Simulation summary

compound	space group	case	method	remark	result
parallel bilayer of SnSe2 on HfSe2 midway between AbC AbC and AbC BcA stacking	-	bottom-up stacking notation, uppercase anions, strained into a commensurate 1×1 cell	r2SCAN+rVV10	not checked against measurements	relative energy with respect to AbC AbC stacking 21.23 meV per unit cell; van der Waals gap (distance between facing atomic planes) 3.279 angstrom; potential step (top vacuum minus bottom vacuum) -20.7 mV
L12 Al3Zr	Pm-3m, No. 221	-	r²SCAN	not checked against measurements	ballistic conductance per unit area across the (001) plane 0.772 ×10¹⁵ S/m²; ballistic conductance per unit area across the (110) plane 0.769 ×10¹⁵ S/m²; ballistic conductance per unit area across the (111) plane 0.762 ×10¹⁵ S/m²; mean ballistic G/A, averaged over all planes 0.772 ×10¹⁵ S/m²
gas-phase dissociative ionization e⁻ + SiCl3(NHMe) → SiCl3⁺ + NHMe + 2 e⁻	-	-	CCSD(T)//ωB97X-D3(BJ)	not checked against measurements	thermodynamic threshold (T = 0 K) 12.33 eV
Ir	Fm-3m, No. 225	Pb_Ir center	r2SCAN + defect scattering theory	-	dρ_0/dc (c → 0) 4.33 μΩ cm per at.%
F⁻ formation from gaseous SbF2Br by electron-induced ion-pair dissociation, leaving SbFBr⁺	-	-	PBE0-D3(BJ)//ωB97X-D3(BJ)	not checked against measurements	thermodynamic threshold (T = 0 K) 9.74 eV
bare TiN(100)	-	reaction acetone → C3H6O* (in which its C bonds to the surface's N), 1.16 nm² cell	r2SCAN+rVV10	-	Bader atomic charge of the Ti atom taking part in the reaction, at the transition state 1.96 e; Bader atomic charge of the N atom taking part in the reaction, at the transition state -1.64 e; Bader atomic charge of the C atom taking part in the reaction, at the transition state 0.91 e; Bader atomic charge of the O atom taking part in the reaction, at the transition state -1.25 e
B at the Ru/TiN coincidence phase boundary, (0001) plane of Ru against the Ti-terminated (111) plane of TiN	-	most stable solute position, Γ = 1/1.01 atoms/nm², 16:13 interface supercell, twisted by 13.9°, TiN lattice strained 0.3% and 0.3%	r²SCAN	an idealized interface, with no sites tried inside the TiN	shortest B-Ru distance from the solute 1.94 angstrom; shortest B-Ti distance from the solute 2.11 angstrom; atoms-in-molecules (AIM) charge of the B solute atom -0.65 e; Hirshfeld magnetic moment of the B solute 0.00 μB; Voronoi polyhedral volume of the B solute atom 9.1 Å3
amorphous SiO2 film surface with an areal OH density of 4.1/nm²	-	Si2Cl6 adsorbed on a full inhibitor layer of (dimethylamino)trimethylsilane (bound by SiMe3(NMe2) + H* → SiC3H9* + C2H7N; 2.8 per nm²), less one molecule per cell,, A = 1.45 nm², P = 10 Pa	transition-state theory on r2SCAN+rVV10	not checked against measurements; one patch of a glass that a learned potential made; the slab has a lower form; with estimated vibrations	log₁₀ of the equilibrium fractional surface coverage of the undissociated molecule at 400 °C, reactions excluded -9.6